Calculations on 4H hexagonal Ag (ε_biax = -3% in the (0001) plane) with LDA (remark: doubtful) yield a strain energy Es of 27.44 meV per atom.
Calculations on wurtzite AlN [No. 186] (+1.5% uniaxial strain parallel to [11-20]) with PBE+D3 yield a strain energy Es of 2.337 meV per atom and a uniaxial stress σ (positive in tension) of 4.729 GPa.
With PBEsol, we obtain for KTaO3 [Pm-3m] (+1% biaxial strain in the (001) plane) a strain energy Es of 3.620 meV per atom and an average in-plane normal stress (+ tensile, − compressive) of 4.776 GPa.
With GFN1-xTB (tight binding), we obtain for 2H-SiC (ε_biax = +1.6% in the (0001) plane) a strain energy Es of 8.601 meV per atom and an average in-plane normal stress (+ tensile, − compressive) of 7.426 GPa.